Calculated properties

According to ωB97M-V/SMD//B3LYP-D4 with no outer waters, the aqueous [Hf(C₃H₆NO₂)(OH)₃(H₂O)] complex (distorted octahedral, singlet, ligand bound by 1 amine N and 1 carboxyl O; ligand, in any protonation state: β-alaninate) has a Wiberg bond order of the Hf–O(carboxyl) bond of 0.52, a Hf–N(amine) Wiberg bond index of 0.33, a WBI_min(Hf–OH) of 0.82, a maximum Hf–OH Wiberg bond index of 0.87 and a Wiberg bond index between hafnium and the aqua ligand of 0.28.